Computed values

HSE06 + one-dimensional multiphonon theory run on monoclinic HfO2 (P21/c), Mn atom occupying a Hf lattice site (Mn_Hf), total magnetization (μB): 4 for q = +1, 3 for q = 0 (remark: the spin is unsure; the host also self-traps holes; from an extrapolated curve; other routes probably dominate; such values missed their lab check badly, and real capture can be far faster) finished: direct multiphonon capture cross-section at 300 K (hole capture at charge 0) = 9.1e-18 cm², direct multiphonon capture cross-section at 150 K (hole capture at charge 0) = 8.1e-18 cm², direct multiphonon capture cross-section at 450 K (hole capture at charge 0) = 9.9e-18 cm², direct multiphonon capture coefficient at 300 K (hole capture at charge 0) = 6e-11 cm³/s, activation energy of the capture cross-section near 300 K (hole capture at charge 0) = 0.01 eV
DD-r2SCAN + one-dimensional multiphonon theory with HSE06 coupling run on beta-N4Si3, Ge-vacancy pair (Ge_Si–V_N), N site surrounded by 3 Si atoms averaging 1.73 Å away, m_tot(q = 0) = 1 μB, m_tot(q = -1) = 0 μB, q = -1 not in its ground-state configuration (remark: from an extrapolated curve; depends on where the coupling is taken; such values missed their lab check badly, and real capture can be far faster) finished: direct multiphonon capture cross-section at 300 K (electron capture at charge 0) = 7.5e-24 cm²
DD-r2SCAN + one-dimensional multiphonon theory with HSE06 coupling run on 4H-CSi (P63mc), Co atom occupying a Si lattice site (Co_Si), Si(h) site, total magnetization 4 μ_B (q = -1) and 3 μ_B (q = -2) (remark: the spin is unsure; other routes probably dominate; such values missed their lab check badly, and real capture can be far faster) finished: direct multiphonon capture cross-section at 300 K (electron capture at charge -1) = 1.9e-23 cm²
HSE06 + one-dimensional multiphonon theory run on hexagonal GaN, Tc incorporated on the Ga sublattice, net spin 2 μB at charge +2 and 1 μB at charge +1 (remark: from an extrapolated curve; other routes probably dominate; depends on where the coupling is taken; such values missed their lab check badly, and real capture can be far faster) finished: direct multiphonon capture cross-section at 300 K (electron capture at charge +2) = 1.5e-19 cm², direct multiphonon capture cross-section at 150 K (electron capture at charge +2) = 7.6e-20 cm², direct multiphonon capture cross-section at 450 K (electron capture at charge +2) = 5.3e-19 cm², direct multiphonon capture coefficient at 300 K (electron capture at charge +2) = 4e-12 cm³/s, activation energy of the capture cross-section near 300 K (electron capture at charge +2) = 0.06 eV